the interface between In(101) and 4H-type SiC(10−10) was studied in r2SCAN+rVV10 (remark: this method failed its lab check), where its work of separation equals 2.18 J/m², its work of adhesion (at most twice the metal's surface energy) equals 1.03 J/m² and its contact angle equals 0 degrees. In experiments on In on SiC, the work of adhesion is 0.175 J/m² (1073 K, liquid metal).
Re3W on amorphous SiO2 was studied in DFT (r2SCAN) (remark: a learned potential made the glass), where its effective work function equals 4.168 eV and its work function of the parted electrode equals 4.405 eV.